Simulation summary

PBEsol ΔSCF on r2SCAN+rVV10 geometries gives a C atom (in C2H5Cl2HfO2; bonded to 2 H, O and C; one of 2 alike) of the adsorbed product of the step O-HfCl3* + glycol → O-HfCl2(OCH2CH2OH)* + HCl (earlier: HfCl4 binds at O-H and loses Cl as HCl) on (101) surface of α-cristobalite SiO2 with a single-silanol density of 4.9 nm⁻² (coverage 0.61 per nm²) (remark: not checked against measurements; the product may have lower forms) a core-level C 1s binding-energy shift (relative to C bonded to 2 H, O and C in gaseous glycol, a mean over 2 such atoms) of 0.08 eV. PBEsol ΔSCF on r2SCAN+rVV10 geometries predicts that a C atom (in C6H18N3Ti; bonded to 3 H and N; one of 6 alike) of reacted Ti(NMe2)4 (split into C6H18N3Ti (on N and Si) and C2H6N (on Si)) on beta-Si3N4 (0001) (clean surface) (coverage 0.67 per nm²) (remark: not checked against measurements; the surface is metastable, as it has a lower form; other products may be lower) has a core-level C 1s binding-energy shift (relative to C bonded to 3 H and N in gaseous Ti(NMe2)4, a mean over 8 such atoms) of 0.27 eV. r2SCAN ΔSCF on r2SCAN+rVV10 geometries gives a C atom (bonded to 3 H and O; one of 4 alike) of intact adsorbed Ti(OMe)4 on amorphous HfO2 with 6.7 OH per nm² (coverage 0.84 per nm²) (remark: not checked against measurements; one small patch, and a learned potential made the glass; a bond of the surface opens) a core-level C 1s binding-energy shift (relative to C bonded to 3 H and O in gaseous Ti(OMe)4) of -1.33 eV, an initial-state part of the C 1s shift (relative to C bonded to 3 H and O in gaseous Ti(OMe)4) of 0.08 eV and a final-state (screening) part of the C 1s shift (relative to C bonded to 3 H and O in gaseous Ti(OMe)4) of -1.41 eV. r2SCAN ΔSCF on r2SCAN+rVV10 geometries predicts that a C atom (in C8H17Cu2N2; bonded to 2 N and C) of the adsorbed product of the step O-H* + [Cu(iPr-amd)]2 → O-Cu2(iPr-amd)* + HiPr-amd (iPr-amd = N,N'-diisopropylacetamidinato) on hydroxylated α-Al2O3(0001), with 15.3 bridging OH per nm² (coverage 0.73 per nm²) (remark: not checked against measurements; the product may have lower forms; less sure, as electrons probably drifted into a level that the hole pulls down) has a core-level C 1s binding-energy shift (relative to C bonded to 2 N and C in gaseous [Cu(iPr-amd)]2) of -0.67 eV and a final-state (screening) part of the C 1s shift (relative to C bonded to 2 N and C in gaseous [Cu(iPr-amd)]2) of -0.65 eV. RPBE ΔSCF on r2SCAN+rVV10 geometries predicts that a C atom (in C14H20HfO; bonded to 3 C, and to Mo of the surface) of reacted Hf(MeCp)2Me(OMe) (rearranged) on pristine molybdenum (110) substrate (coverage 0.65 per nm²) (remark: not checked against measurements; other products may be lower) has a core-level C 1s binding-energy shift (relative to C bonded to 3 C and Hf in gaseous Hf(MeCp)2Me(OMe), after adding the adsorbate-free surface's work function) of -1.49 eV.